Computed values

SnHgCs$_{2}$ in P3$_{1}$21 / r²SCAN / formation energy: -0.29 eV/atom